Calculated properties

gallium at the coincidence-lattice interface of copper (111) with the titanium-terminated (111) face of TiN, lowest-energy site, one solute atom per 0.66 nm², 4:3 surface unit cell match, twist angle 30°, TiN strain -2.4% and -2.4%
functional: r2SCAN
remark: an idealized interface, with no sites tried inside the TiN
shortest Ga–Cu interatomic distance involving the solute: 2.41 Å
shortest Ga–Ti interatomic distance involving the solute: 2.77 Å
Bader partial charge of the Ga impurity atom: -0.23 e
gallium solute atomic volume from Voronoi analysis: 12.5 Å³